Simulation summary

| Formula | Space group | Case | Functional | Remark | Result |
|---|---|---|---|---|---|
| AlAs | F-43m, no. 216 | relaxed [100] tensile loading at a fixed hydrostatic pressure of 8 GPa, with the pressurized crystal as the stress and strain reference | r2SCAN | past the first instability in r2SCAN | lowest phonon frequency (over a small supercell's wavevectors without the translations, negative if imaginary, at 22.5% tensile strain) 1.52 THz; lowest phonon frequency (over a small supercell's wavevectors without the translations, negative if imaginary, at 25% tensile strain) 1.29 THz; lowest phonon frequency (over a small supercell's wavevectors without the translations, negative if imaginary, at 27.5% tensile strain) 1.00 THz |
| PtAl₂ | Fm-3m, no. 225 | cubic fluorite, shear plane (001), shear direction [110], all other σij = 0 | r2SCAN | past the first instability in r2SCAN | lowest phonon frequency (over a small supercell's wavevectors without the translations, negative if imaginary, at 10.5% shear strain) -0.27 THz; lowest phonon frequency (over a small supercell's wavevectors without the translations, negative if imaginary, at 14% shear strain) -1.28 THz; lowest phonon frequency (over a small supercell's wavevectors without the translations, negative if imaginary, at 17.5% shear strain) -1.81 THz; lowest phonon frequency (over a small supercell's wavevectors without the translations, negative if imaginary, at 28% shear strain) -2.45 THz; lowest phonon frequency (over a small supercell's wavevectors without the translations, negative if imaginary, at 42% shear strain) -3.18 THz |
| NbAl₃ | I4/mmm, no. 139 | tI8 D0₂₂, stretched along [111] under uniaxial stress | r2SCAN | - | lowest phonon frequency (over a small supercell's wavevectors without the translations, negative if imaginary, at 10% tensile strain) 2.95 THz; lowest phonon frequency (over a small supercell's wavevectors without the translations, negative if imaginary, at 12.5% tensile strain) 1.92 THz |